| compound | symmetry | case | experimental value | method | remark | result |
|---|---|---|---|---|---|---|
| 4H-SiC | P63mc | C on Si's site next to Cl on C's site | - | HSE | C_Si–Cl_C(-1) can rearrange into a lower defect; C_Si–Cl_C can rearrange into a lower defect | transition level above valence band (0/-1) 2.91 eV; transition level below conduction band (0/-1) 0.23 eV |
| MnAl0.5Mg0.5Ge | P4/nmm, tetragonal | random-alloy phase | - | r²SCAN | - | mixing energy 41.3 meV/atom; interaction parameter 0.495 eV per shared site; net spin moment 0.00 μB/atom; density 5.10 g/cm³; volume above Vegard's law 2.9 % |
| Cu2HgGeSeS3 | Cm, monoclinic | Mg_Cu, in the growth regime where the defect forms most readily | - | r2SCAN with HSE06 band edges | further charges may be stable | formation energy with Fermi level in mid gap 0.41 eV |
| cation-ordered rock-salt lithium orthoniobate | - | Er_Li | - | HSE | 4f levels left out | transition level above valence band (+2/+1) 4.21 eV; transition level below conduction band (+2/+1) 1.43 eV; transition level above valence band (+1/0) 4.57 eV; transition level below conduction band (+1/0) 1.07 eV; transition level above valence band (0/-1) 4.87 eV; transition level below conduction band (0/-1) 0.77 eV |
| double perovskite La2MgIrO6(010) surface | - | terminated by 2 O over La | - | r²SCAN | - | moment within spheres of topmost atoms (Ir) 0.43 μB |
| β-lithium boron nitride | - | C_N, 4e site (0.07, 0.56, 0.78) | - | HSE | - | transition level above valence band (+1/0) 0.63 eV; transition level below conduction band (+1/0) 4.07 eV; transition level above valence band (0/-1) 1.68 eV; transition level below conduction band (0/-1) 3.02 eV |
| Ag2CdSnS4 | I-42m, tetragonal | excess electron self-trapped as a small polaron | - | r2SCAN+rVV10 | no self-trapped carrier was found | trapping energy 0.00 eV |
| MoO3-II | P21/m | interstitial Li | - | DD-RSH-CAM | further charges may be stable | zero phonon line (hole capture at charge 0) 3.64 eV; relaxation energy (hole capture at charge 0) 1.07 eV; emission peak if radiative (hole capture at charge 0) 2.57 eV; emission width at 300 K (hole capture at charge 0) 0.73 eV |
| Bi2Se2S | Pnma, orthorhombic | Sn_Bi, Wyckoff site 4c, atomic coordinates 0.01, 0.25, 0.17 | - | r2SCAN+rVV10 with HSE06 band edges | further charges may be stable | transition level above valence band (+1/-1) 0.67 eV; transition level below conduction band (+1/-1) 0.87 eV |
| BaFeB | P4/nmm, tetragonal | - | - | r2SCAN+rVV10 | - | volume 22.1 Å³ per atom |
| Janus SnSeS | - | terbium incorporated on the tin sublattice | - | r2SCAN+rVV10 with HSE06 band edges | further charges may be stable; 4f levels left out | transition level above valence band (0/-1) 0.63 eV; transition level below conduction band (0/-1) 0.99 eV |
| Mg5(BO3)3F | Pnma, orthorhombic | - | density = 3.1 g/cm³ (calculated from X-ray cell, X-ray diffraction) | r²SCAN | - | energy above hull 0.0 meV/atom; cohesive energy 5.95 eV/atom; density 3.12 g/cm³ |
| double perovskite Ba2ScNbO6(110) surface | - | terminated by a half layer of O over a half layer of O and Ba2ScNbO2 | - | r²SCAN | - | filled surface states above valence top 0.22 eV; tensile surface stress averaged over directions -0.2 N/m |
| Rb2TbYO4 | P-3m1 | Tb on Rb's site | - | HSE | 4f levels left out | transition level above valence band (+2/+1) 4.29 eV; transition level below conduction band (+2/+1) 1.02 eV; transition level above valence band (+1/0) 4.72 eV; transition level below conduction band (+1/0) 0.58 eV; transition level above valence band (0/-1) 5.02 eV; transition level below conduction band (0/-1) 0.28 eV |
| ordered PbZr0.75Ti0.25O3(100) surface | I4mm, tetragonal | terminated by Zr3TiO8 over Pb4O4, from the bulk band edges | - | r²SCAN | - | ionization energy 5.61 eV |
| Hf3Ni4Ge4 | Immm, orthorhombic | paired Ge-on-Ni and Ni-on-Ge antisites, charge: 0 | - | r²SCAN | - | energy to exchange two nearby atoms 1.85 eV |
| sodalite-type tetracalcium trialuminate | - | Al_i, in the growth regime where the defect forms most readily | - | r2SCAN with HSE06 band edges | - | formation energy with Fermi level at valence band top (charge +3) -9.12 eV; formation energy with Fermi level at valence band top (charge +1) -2.01 eV |
| ordered PbZr0.5Ti0.5O3 | R3m, rhombohedral | W_Pb, on the 3a site, fractional coordinates 0, 0, 0.5 | - | HSE | - | transition level above valence band (+4/+3) 2.34 eV; transition level below conduction band (+4/+3) 1.56 eV; transition level above valence band (+3/+2) 3.11 eV; transition level below conduction band (+3/+2) 0.80 eV |
| LuBiRu2O7 | Fd-3m, cubic | random-alloy phase | - | HSE | - | computed band gap 1.20 eV |
| Co2Ir3(10-11) surface | R-3m, rhombohedral | terminated by a half layer of Ir over Ir and Co | - | r²SCAN | - | outer atoms move out from slab middle (Ir) -0.19 Å |
| TbSF | P4/nmm | S on F's site, in the growth that favours it most | - | r2SCAN with HSE06 band edges | - | formation energy with Fermi level at valence band top (charge +1) 1.12 eV; formation energy with Fermi level at valence band top (charge 0) 2.00 eV; formation energy with Fermi level at valence band top (charge -1) 2.89 eV |
| cubic germanium selenide(100) surface | - | terminated by GeSe over GeSe | - | r²SCAN | - | tensile surface stress averaged over directions -0.6 N/m |
| CuP10 | P-1, triclinic | S_P, Wyck. 2i, x/a = 0.25, y/b = 0.91, z/c = 0.55 | - | r2SCAN+rVV10 with HSE06 band edges | - | transition level above valence band (+1/0) 1.20 eV; transition level below conduction band (+1/0) 0.47 eV; transition level above valence band (0/-1) 1.39 eV; transition level below conduction band (0/-1) 0.28 eV |
| Na3OCl | Pm-3m | O vacancy | - | r2SCAN with HSE06 band edges | further charges may be stable | unpaired electrons (charge +2) 0.00; unpaired electrons (charge +1) 1; unpaired electrons (charge 0) 0.00 |
| ordered Hf0.5Ti0.5Se2 | P2/m, monoclinic | - | - | r2SCAN+rVV10 | - | layer thickness between outermost nuclei 3.12 Å; layer strain when freed 0.0 %; layer spacing in the crystal 6.13 Å; shortest contact between layers 3.68 Å |
| Ruddlesden–Popper Ba3Sn2O7 | - | Al_Sn | - | r2SCAN with HSE06 band edges | further charges may be stable | transition level above valence band (0/-1) 1.25 eV; transition level below conduction band (0/-1) 2.29 eV |
| CsAgHfTe3 | P21/m | Hf vacancy, in the growth that favours it most | - | r2SCAN+rVV10 with HSE06 band edges | - | formation energy with Fermi level at valence band top (charge 0) 1.76 eV; formation energy with Fermi level at valence band top (charge -1) 2.06 eV; formation energy with Fermi level at valence band top (charge -4) 4.01 eV |
| spinel FeRh2S4(111) surface | - | terminated by a half layer of Rh over S, from the bulk band edges | - | r²SCAN | - | electron affinity 5.53 eV |
| alpha-Al2O3 | R-3c | F on O's site next to Ti on Al's site | - | PBE0 | - | binding energy (positive if they attract) (F_O(+1) + Ti_Al(+1) → F_O–Ti_Al(+2)) -0.52 eV; binding energy (positive if they attract) (F_O(+1) + Ti_Al(0) → F_O–Ti_Al(+1)) 0.08 eV; binding energy (positive if they attract) (F_O(+1) + Ti_Al(-1) → F_O–Ti_Al(0)) 0.84 eV; binding energy (positive if they attract) (F_O(-1) + Ti_Al(-1) → F_O–Ti_Al(-2)) 0.83 eV |
| LaTi0.75Y0.25O3 | Pnma | random alloy | - | HSE | - | computed band gap 2.03 eV |
| h-boron nitride | - | Si_B | - | r2SCAN+rVV10 with HSE06 band edges | The perfect crystal gains by a distortion that a defect or a carrier set off in another calculation, so it is probably unstable at 0 K, and these numbers are for the undistorted form | unpaired electrons (charge +1) 0.00; unpaired electrons (charge 0) 1; unpaired electrons (charge -1) 0.00 |
| Zr5Pb3S | P63/mcm, hexagonal | Al as a dilute alloying solute | - | r²SCAN | it replaces Pb; with a chemical potential of -1.05 eV for the replaced atom | heat of solution from its element -1.30 eV |